First-principles data

| Crystal | Space group | System | Theory | Result |
|---|---|---|---|---|
| trigonal BaCa2O3 | P-3m1 | Ag_{Ca} center | the study of a defect (r²SCAN, against HSE06's band edges) | defect's formation energy in mid-gap, under the growth that favours it 0.82 eV; defect's formation energy in mid-gap on its cheapest site, under the growth that favours it 0.82 eV |
| triclinic Bi7Ta3O18 | P1 | Be_{i} center | the study of a defect (r²SCAN, against HSE06's band edges) | defect's formation energy in mid-gap, under the growth that favours it 1.11 eV; interstitial's formation energy in mid-gap, from its element -2.69 eV |
| enargite-type Cu3PSe4 | - | Si_{i} center | the study of a defect (r²SCAN, against HSE06's band edges) | defect's formation energy in mid-gap, under the growth that favours it 2.84 eV; interstitial's formation energy in mid-gap, from its element 1.50 eV |
| orthorhombic MgSnAsP | I212121 | Al_{Sn} center | the study of a defect (r²SCAN+rVV10, against HSE06's band edges) | defect's formation energy in mid-gap, under the growth that favours it 0.66 eV |